{"formula": "HfO6Sr2Ti", "sg": "Amm2", "case": "biaxial ε∥ = -1.5%, (001) plane", "xc": "r2SCAN", "remark": "doubtful", "minimum first-shell distance around Ti [Å]": 1.848}
{"formula": "HfTi3O8", "sg": "C2/m", "xc": "PBE", "minimum first-shell distance around Ti [Å]": 1.951, "maximum first-shell Ti–neighbour separation r_max [Å]": 2.043}
{"formula": "C4CrTi2V", "sg": "C2/m", "xc": "r2SCAN", "minimum first-shell distance around Ti [Å]": 2.135, "maximum first-shell Ti–neighbour separation r_max [Å]": 2.137}
{"formula": "PdSi2Ti", "sg": "P21/m", "xc": "PBEsol", "minimum first-shell distance around Ti [Å]": 2.554, "maximum first-shell Ti–neighbour separation r_max [Å]": 2.739}
{"formula": "ordered Hf0.375Ti0.625Si", "sg": "Pm", "xc": "PBE", "minimum first-shell distance around Ti [Å]": 2.547, "maximum first-shell Ti–neighbour separation r_max [Å]": 2.817}
{"formula": "ordered TiSi0.625Ge0.375", "sg": "P2/m", "xc": "PBEsol", "minimum first-shell distance around Ti [Å]": 2.572, "maximum first-shell Ti–neighbour separation r_max [Å]": 3.013}
{"formula": "Ge2HfSi2Ti3", "sg": "Pm", "xc": "PBE", "minimum first-shell distance around Ti [Å]": 2.573, "maximum first-shell Ti–neighbour separation r_max [Å]": 2.959}
{"formula": "Ti2SiTe6", "sg": "C2/m", "xc": "PBE+D3(BJ)", "minimum first-shell distance around Ti [Å]": 2.730, "maximum first-shell Ti–neighbour separation r_max [Å]": 2.784}